[r2SCAN meta-GGA] a-InGaZnO (In:Ga:Zn = 1:3:2), Ga atom (neighbours O at 1.86, 1.87 and 1.89 Å; H at 1.60 Å; nearest metal Zn at 2.92 Å; 1.6 Å from the defect) at an O vacancy holding one H (charge -1; as H on metal; the missing O was bonded to 2 Ga and 2 Zn; nearest metals Ga at 1.8 Å, Zn at 2.2 Å, Ga at 2.4 Å, Zn at 3.3 Å and Ga at 3.6 Å) (remark: not checked against measurements; a learned potential made the glass; metals trap two of the electrons, and in HSE06 such forms are almost never as stable as charge +1; without the cell's charged background, about 0.2 eV higher per unit of positive charge; with the core hole its sign may differ): initial-state Ga 1s core-level shift (CLS) from the mean Ga binding energy in the defect-free film = 0.34 eV, initial-state Ga 1s core-level shift (CLS) from the same atom's binding energy in the pristine structure = 0.11 eV
[RPBE//rev-vdW-DF2] elementary step HfCl₄(ads) + SiH₃(ads) → HfCl₃(ads) + SiH₃Cl(ads) on Si-terminated HfSi(210) (b < c < a axis setting) (remark: this method puts whole depositions too far uphill): energy of reaction with all species adsorbed separately = 0.30 eV
[r2SCAN+rVV10] polar orthorhombic (Pca21) ZrO₂, film orientation (011), 0% biaxial strain, lowest unconstrained path located for switching 32 formula units (remark: not checked against measurements): energy barrier for polarization reversal = 43.2 meV per formula unit
[optB88-vdW//rev-vdW-DF2] Mo(CH₂CHCH₂)(CO)₂* → Mo(CH₂CHCH₂)(CO)* + CO* on Mo(111) (remark: this method puts whole depositions too far uphill): energy of reaction with all species adsorbed separately = 0.08 eV
[HSE06 hybrid DFT] arsenic vacancy (V_As) close to the interface of indium-terminated InAs(001) with Al₂O₃, site 2.0 Å inside InAs from interface 1, where the upper (001) face of InAs, terminated by cations, meets Al₂O₃, with 4 In nearest neighbours (remark: one site in one model; the defect moves or rebonds away from this site; this method missed its lab check): 115In isotropic hyperfine interaction at the main spin-bearing atom, charge state +2 = 847.1 MHz
[r2SCAN ΔSCF on r2SCAN+rVV10 geometries] Ta₂O₅ (amorphous, 4.7 surface OH per nm²), surface Ta atom (bonded to 5 O, and to N of the adsorbate; 3.7 Å below the adsorbate-free surface's top heavy atom) beside the adsorbed product of the step O-Ti(NMe2)3* + H2O → O-Ti(NMe2)2(OH)* + HNMe2 (earlier: Ti(NMe2)4 binds at O-H and loses NMe2 as HNMe2), surface concentration Γ = 0.79 nm⁻² (remark: its lab check passed, but had no case like this; one small patch, and a learned potential made the glass; the surface is metastable, as it has a lower form; the product may have lower forms; less sure for a transition metal in a compound): ΔBE(Ta 4f7/2) vs. the substrate peak = -0.36 eV, ΔBE_initial(Ta 4f7/2) vs. substrate peak = -0.23 eV, final-state term of ΔE_B(Ta 4f7/2) relative to the substrate peak = -0.13 eV
[HSE06 hybrid DFT] wurtzite GaN [P6₃mc, no. 186], interstitial F adjacent to B replacing Ga, charge 0, spin 1/2, about Cs symmetry, nucleus: Ga with 4 N at 1.92 to 1.95 Å, 1.92 Å from the atom with the most spin (remark: the isotropic part lacks core polarization): A_iso(⁶⁹Ga) = -42.5 MHz, anisotropic part (A∥ − a_iso)/2 of the ⁶⁹Ga hyperfine interaction = 2.54 MHz
[r2SCAN meta-GGA] diamond (C), substitutional Bi atom, charge state q = 0, spin S = 1/2: d_NN(Bi–C) = 1.97 Å, radial force constant of the shortest Bi–C pair = 31.8 eV/Å², Bi–C distance (2nd to 4th nearest C atoms) = 1.98 Å, radial force constant k_r between Bi and each of the 2nd to 4th closest neighbouring C atoms = 29.4 eV/Å²
[PBEsol on rescaled r2SCAN geometries] NTi [Fm-3m, no. 225], freestanding 1.06 nm thick membrane with (100) surface orientation, made, 5-atomic-layer slab, ordered O adsorption on the top side at a coverage of 5.6 × 10¹⁴ atoms/cm², conduction along [011] at 300 K (remark: not checked against measurements; partly reconstructed from the ideal cut): ballistic conductance per unit width = 13.1 G₀/nm, specific ballistic conductance G_b/A = 0.962 ×10¹⁵ S/m², ballistic conductance per unit area normalised by its bulk value = 0.759, conductivity relative to bulk at the same constant relaxation time = 0.639, ballistic conductance ratio G/G_clean (same crystallographic direction) = 0.740
[rev-vdW-DF2] reaction Ni(tmeda)Cl2* + SiCl3* → Ni(tmeda)Cl* + SiCl4* on Ni/Si-terminated NiSi(010) (axes b < a < c), tmeda: tetramethylethylenediamine (remark: this method puts whole depositions too far uphill): energy of reaction with all species adsorbed separately = 0.55 eV
[r2SCAN+rVV10] polar orthorhombic (Pca21) ZrO2 with In on 6.25% of the cation sites and compensating vacancies on 1.56% of the O sites, (001) film at -2% biaxial strain, one quasi-random Zr30In2O63 cell, lowest unconstrained path found for polarization reversal in 32 formula units (remark: not checked against measurements): energy barrier for polarization reversal = 28.1 meV per formula unit
[LC-ωPBE-D3(BJ)/SMD//B3LYP-D4] wet-etch step in which aqueous F⁻ breaks the Si-H bond on silicon (modeled as the cluster Si(SiH₃)₃-H), 2 extra explicit H2O, [etchant] = 1 M, associative pathway (remark: this method missed its lab check): largest free energy barrier at 25 °C measured from the reactants or any preceding minimum = 108.3 kJ mol⁻¹, log10 of the reaction rate per bond in 1/s from the Eyring equation at 25 °C with 1 M etchant = -6.2
[r2SCAN on HSE06 geometries] wurtzite AlN [P63mc], Hf on Al's site next to interstitial H, charge +1, spin 1/2, about Cs symmetry, nucleus: Al with 4 N at 1.88 to 1.90 Å, 3.91 Å from the atom with the most spin, mean of 2 alike (remark: this charge is never the stable one; the sign means little, as η is near 1): aluminum-27 nuclear quadrupole coupling eQV_zz/h = 1.97 MHz
[HSE06 on r2SCAN geometries] a-InGaZnO (In:Ga:Zn = 1:4:1), O atom (bonded to 1 In, 2 Ga and 1 Zn; 3.38 Å from the defect) at interstitial H (charge +1; as a hydroxyl; nearest metals Zn at 2.4 Å, Ga at 2.5 Å, Ga at 2.5 Å, In at 2.7 Å and In at 2.8 Å) (remark: such values missed their lab check; a learned potential made the glass): ¹⁷O NMR quadrupolar coupling parameter C_Q = 3.51 MHz
[r2SCAN meta-GGA] amorphous Ga-Zn-O with Ga:Zn = 1:1, O atom (bonded to 2 Ga and 1 Zn; 3.31 Å from the defect) at an O vacancy holding one H (charge +1; as H on metal; the missing O was bonded to 2 Ga and 1 Zn; nearest metals Ga at 1.5 Å, Ga at 2.1 Å, Zn at 2.3 Å, Ga at 3.3 Å and Ga at 3.4 Å) (remark: not checked against measurements; a learned potential made the glass; without the cell's charged background, about 0.2 eV higher per unit of positive charge; with the core hole its sign may differ): initial-state O 1s core-level shift (CLS) from the mean O binding energy in the defect-free film = 0.23 eV, initial-state O 1s core-level shift (CLS) from the same atom's binding energy in the pristine structure = 0.11 eV
[G0W0@ωB97X-D3(BJ)//ωB97X-D3(BJ)] gaseous Cu(nacnac)(N2), name: (N,N'-dimethyl-2,4-pentanediiminato)(dinitrogen)copper (remark: not checked against measurements): negative of the energy of occupied level 19 relative to vacuum, counted from the highest, degenerate levels grouped = 15.9 eV, negative of the energy of occupied level 20 relative to vacuum, counted from the highest, degenerate levels grouped = 16.2 eV, negative of the energy of occupied level 21 relative to vacuum, counted from the highest, degenerate levels grouped = 16.7 eV, negative of the energy of occupied level 22 relative to vacuum, counted from the highest, degenerate levels grouped = 16.8 eV, negative of the energy of occupied level 23 relative to vacuum, counted from the highest, degenerate levels grouped = 18.0 eV, negative of the energy of occupied level 24 relative to vacuum, counted from the highest, degenerate levels grouped = 20.0 eV
[r2SCAN+rVV10 + harmonic transition-state theory on rescaled r2SCAN geometries and vibrations] Al₃Ru₂ [I4/mmm, no. 139], P diffusing interstitially, 1 bar P2 atmosphere, fastest transport direction, lying in the (001) plane, ideal dilute solution assumed, compound formation excluded (remark: not checked against measurements): log₁₀[Φ/(atoms m⁻¹ s⁻¹)] at 100 °C = -20.6, log₁₀[Φ/(atoms m⁻¹ s⁻¹)] at 400 °C = -3.8, log₁₀[Φ/(atoms m⁻¹ s⁻¹)] at 800 °C = 4.1
[r2SCAN on r2SCAN+rVV10 geometries] clean Pt(111) surface, N atom (in C6H18N3Ti; bonded to 2 C and Ti, and to Pt of the surface; one of 2 alike) of the adsorbed product of the step Ti(NMe2)4 → Ti(NMe2)3* + NMe2*, surface concentration Γ = 0.94 nm⁻² (remark: the program warned about the relaxation's electronic state; the product may have lower forms): ground-state partial charge on N from Bader analysis = -1.14 e, Bader charge of N with the core hole (hole charge included) = -1.16 e, core-hole-induced increase in the adsorbate's Bader electron count (overestimates CT) = 0.74
[r2SCAN on HSE06 geometries] monoclinic HfO2 [P21/c], Sr on Hf's site next to Ta on Hf's site, charge 0, spin 1/2, about C1 symmetry, nucleus: Hf with 7 O at 1.97 to 2.41 Å, 2.09 Å from the atom with the most spin: Voronoi spin population of the atom = -0.012 electrons
[r2SCAN+rVV10] β-Si₃N₄(0001) with surface densities of 6.0 nm⁻² for NH₂ and 6.0 nm⁻² for NH, band of the antisymmetric Si-N stretch of N bonded to Hf and two Si (one mode per cell) at the reacting site after the step N-H* + HfCl4 → N-HfCl3* + HCl, 1.5 nm² per periodic cell (remark: such values missed their lab check in r2SCAN+rVV10; the product may have lower forms): harmonic wavenumber = 1045 cm-1, harmonic wavenumber ν̃ of the deuterated analogue (D instead of H) = 1045 cm-1
[r2SCAN meta-GGA] clean Al(110) + 1.1 O/nm², recoil ejection of Al from the surface, outward kick perpendicular to the surface on the Al atom (6 Al-Al plus 1 Al-O surface bonds, 0.43 Å below the top atom), 0.90 nm² supercell at 0 K: average Al–Al bond distance to the substrate before the kick = 2.75 Å, Al–O internuclear separation for the bond holding it to the surface before the recoil is applied = 1.82 Å, Bader partial charge on the recoil aluminum atom before it is kicked = 0.61 e, mean partial charge from Bader analysis on the aluminum attached to it before momentum transfer = 0.15 e, mean partial charge from Bader analysis on the oxygen attached to it before momentum transfer = -1.77 e
[HSE06 hybrid DFT] interstitial H near the interfaces of the ZrO₂/SiO₂ stack on Si(001), interface 2, first SiO₂/ZrO₂ contact, site 0.4 Å inside a-ZrO₂, coordinated by 1 O at q = +1, by 2 Zr at q = -1 (remark: one site in one model; one charge is only metastable; the H stays a proton, with its electrons on the stack's own atoms; its depth differs with its charge; this method missed its lab check; includes rebonding): total mass-weighted displacement, 0/-1 = 9.7 amu^½ Å
[rev-vdW-DF2] gaseous GaC9H23N2 in the saturated vapor over solid Ga2(tBu)4(CH5N2)2 (CH5N2 has SMILES C[N-]N), molecular crystal, space group P21/c, 2 formula units per primitive cell, hypothetical packing copied from the Al analogue, an ordered model of a disordered crystal (remark: this method missed its lab check on differences between like compounds; melting and decomposition are ignored; this method overstates metal-organics' vapor pressures, on average over tenfold; this functional's sublimation energies depend on the pseudopotentials): mole fraction at the temperature giving a vapor pressure of 1 Torr = 0.042
[r2SCAN-D4/SMD//B3LYP-D4] cleavage of the Y-O bond in Y(OH)₂(H₂O)-OSi(OH)₃ (a model cluster for Y silicate) by aqueous H₃PO₄, plus 3 explicit H2O, etchant conc. 1 M, route beginning with attachment of the incoming group to the metal (remark: this method missed its lab check; the change with temperature is unreliable; the metal has fewer neighbors than in many solids, so may react far more easily than its film; the metal may hold too few waters; ωB97M-V's barriers on metals are below measured ones; forms with a further bridge, which can be much lower, were left out): log10 of the reaction rate per bond in 1/s from the Eyring equation at 80 °C with 1 M etchant = 6.9, log10 of the reaction rate per bond in 1/s from the Eyring equation at 160 °C with 1 M etchant = 8.0
[r2SCAN meta-GGA] amorphous Ga-Zn oxide (Ga:Zn = 1:2), Zn atom (bonded to 4 O; 2.34 Å from the defect) at interstitial H (charge +1; as a hydroxyl; nearest metals Zn at 2.3 Å, Zn at 2.4 Å, Ga at 2.6 Å, Zn at 2.7 Å and Zn at 3.1 Å) (remark: such values missed their lab check; a learned potential made the glass; includes a lasting rearrangement of the glass): C_Q(⁶⁷Zn) = 21.1 MHz, asymmetry parameter η of the electric field gradient tensor = 0.79
[HSE06 hybrid DFT] alpha-quartz SiO2 [P3221], C on Si's site next to interstitial H, net spin 1 μB at charge 0 and 0 μB at charge -1, in a metastable form at charge 0 (remark: one charge is never the lowest (negative U); such values missed their lab check): photoluminescence linewidth at 0 K for recombination of a valence-band hole with the defect in charge state -1 = 0.63 eV
[r2SCAN meta-GGA] a-InGaZnO (In:Ga:Zn = 1:3:6), Ga atom (bonded to 4 O at 1.82 to 1.88 Å), defect-free, melt-quenched sample 8 (remark: such values missed their lab check; a learned potential made the glass): ⁷¹Ga quadrupolar coupling constant C_Q = 6.4 MHz, asymmetry parameter η of the electric field gradient tensor = 0.81
[DD-r2SCAN] wurtzite BeO [P63mc], F on O's site, net spin 1 μB at charge -2 and 0 μB at charge -3, in a metastable form at charge -2 (remark: it has rearranged away from the named sites; one charge is never the lowest (negative U)): offset ΔQ of the potential energy curve minima for charge states -2 and -3 = 4.68 amu^½ Å, peak atomic displacement for the -2/-3 charge-state pair = 0.86 Å
[HSE06 hybrid DFT] a-HfO₂/a-InGaZn₄O₇ stack, Zn atom (bonded to 3 O at 1.86 to 1.91 Å; 2.9 Å from the defect's centre; 5.9 Å into the amorphous InGaZn4O7 from the interface) at an O vacancy (charge +2; 5.5 Å into the amorphous InGaZn4O7 from the interface) in a stack (remark: one small model of the interface; includes a wider rearrangement of the stack): IAO-derived net atomic charge q(Zn) in the ground state = 1.49 e
[r2SCAN on HSE06 geometries] HfZrO4 [Pc], Y on Zr's site next to interstitial H, polar orthorhombic phase, Hf and Zr in alternate (001) planes, charge -1, spin 1/2, about C1 symmetry, nucleus: Y with 7 O at 2.15 to 2.36 Å and 1 H at 2.69 Å, part of the defect, 5.09 Å from the atom with the most spin (remark: this charge is never the stable one): Voronoi spin population of the atom = 0.003 electrons
[B3LYP-D4/C-PCM] HF-induced Si–H bond breaking in the silicon model cluster SiH(SiH₃)₂–H in water, without additional explicit water molecules, etchant 1 mol L⁻¹, direct path (no adduct) (remark: this method missed its lab check): free energy difference at 25 °C between the two points that fix the ωB97M-V barrier (upper minus lower) = 170.0 kJ mol⁻¹
[optB88-vdW on rev-vdW-DF2 geometries] bare Ag(111), ordered monolayer of the phosphonic acid C11H25O3P (R-PO(OH)2 → RPO3H* + ½ H2, R = undecyl) (remark: this kind of calculation missed its lab check): packing density with the lowest energy per molecule among 3.47, 3.97 and 4.63 = 3.97 molecules/nm²